Calculated properties

At the r2SCAN+rVV10 level, the reaction RuCpEt(CO)2 → Ru(C5H5)Et(CO)* + CO* (RuCpEt(CO)2 = dicarbonyl(cyclopentadienyl)(ethyl)ruthenium) at a full inhibitor layer of butanethiol (bound by BuSH → C4H9S* + ½ H2; 6.1 per nm²), less one molecule per cell, on bare Cu(111) slab (1.48 nm² surface unit cell) shows a Bader charge of the reacting Cu atom at the transition state of 0.12 e, a Bader charge of the reacting Ru atom at the transition state of 0.86 e and a Bader charge of the reacting C atom at the transition state of 0.86 e.